First-principles data

DFT (PBEsol) predicts that Ag3Au5Zn8 (space group Pm-3m) (remark: doubtful: it includes the strain energy of another functional's geometry) has an E<sub>mix</sub> (ref. AgZn and AuZn, both Pm-3m) of -15.01 meV per atom.
DFT (PBEsol) predicts that cubic AgAu<sub>7</sub>Zn<sub>8</sub> (space group Pm-3m, #221) (remark: doubtful: it includes the strain energy of another functional's geometry) has an E<sub>mix</sub> (ref. AgZn and AuZn, both Pm-3m) of -2.817 meV per atom.